Compound & Space group & System & Method & Remark & ¹⁷O isotropic hyperfine coupling constant [MHz] & ¹⁷O anisotropic HFCC A$_{aniso}$ (A∥ = A$_{iso}$ + 2A_aniso) [MHz] & C$_Q$(¹⁷O) [MHz] & Spin density integrated over the atom's Voronoi cell [electrons] \\
\hline
alpha-quartz silicon dioxide & No. 154 & O self-interstitial complexed with a P atom occupying a Si lattice site (O$_{\mathrm{i}}$–P$_{\mathrm{Si}}$), charge 0, spin 1/2, about C2 symmetry, nucleus: O with 1 P at 1.57 Å, part of the defect and with the most spin & PBEsol on HSE06 geometries & - & -18.5 & -109 & -7.92 & 0.690 \\
m-hafnium dioxide & - & Y atom occupying a Hf lattice site (Y$_{\mathrm{Hf}}$), charge +1, spin 1, about C1 symmetry, nucleus: O with 3 Hf at 2.09 to 2.25 Å and 1 O at 2.38 Å, 3.87 Å from the atom with the most spin & PBEsol on HSE06 geometries & a lower, rearranged state exists & -12.8 & -28.5 & -5.76 & 0.377 \\